compound	symmetry	functional	E_f [eV atom⁻¹]
KCu2TcBr8	P-1	r2SCAN+U+rVV10	-0.75